We ran transition-state theory on r2SCAN+rVV10 on the reaction O-[C3H9Si]* + Ta(NMe2)5 → O-Ta(NMe2)4* + [C3H9Si]NMe2 (Ta(NMe2)5 = pentakis(dimethylamido)tantalum) at a full inhibitor layer of (dimethylamino)trimethylsilane (bound by SiMe3(NMe2) + H* → SiC3H9* + C2H7N; 2.8 per nm²), less one molecule per cell, on amorphous SiO2 with 4.1 OH per 100 Å² of surface (1.45 nm² supercell, gas pressure 10 Pa) (remark: not checked against measurements; a higher saddle may lie on the way; one patch of a glass that a learned potential made; the slab has a lower form; with estimated vibrations) and found that its log10 of the frequency factor for reaction of the adsorbed molecule in s⁻¹ at 250 °C is 11.3 and its log10 of the surface reaction rate constant relative to the adsorbed state, k in s⁻¹, T = 250 °C is -17.1.